DFT results

Lu-doped layered hexagonal AlN (16.7% of cation sites, layers held flat) (film constrained in plane to the (0001) net of the wurtzite phase, equibiaxial strain +3%, alloy modeled by one Al₄₀Lu₈N₄₈ SQS) was studied in r²SCAN (remark: not checked against measurements), where its lattice parameter a equals 3.308 Å and its c-axis lattice constant equals 4.423 Å.

Within HSEsol, a fluorine dopant on an oxygen site adjacent to a magnesium dopant on an aluminum site in corundum (aluminum oxide) (most stable configuration of each charge state) (remark: the pair may not be bound; not checked against measurements) is found to have a relaxation volume at charge -2, Fermi level at the top of the valence band of 10.8 Å^3, a charge-state -2 relaxation volume, Fermi level pinned to the conduction band edge of -5.1 Å^3, a ∂E^f/∂ε_biax, (001) plane, tensile ε > 0, q = -2, EF = VBM of -493 meV/%, a rate of change of the formation energy with uniaxial-stress tensile strain along [100], q = -2, Fermi energy at the valence band edge, lowest value over orientations of -192 meV/% and a strain coefficient of the formation energy (tension positive) for uniaxial loading along [100] with free lateral relaxation, most positive over orientations, charge -2, Fermi level at EV of -156 meV/%.